crystal, space group, method, remark, result
Mg₄Se₃O, Pm3̄m, PBEsol+D3, doubtful: the cell and its end members may not have kept one structure, "E_mix (ref. MgO and MgSe, both Fm3̄m) 360.6 meV atom⁻¹"
BeAg₂I₄, I4̄2m, DD-r²SCANH, -, calculated smallest valence-to-conduction band gap at the same k-point 4.362 eV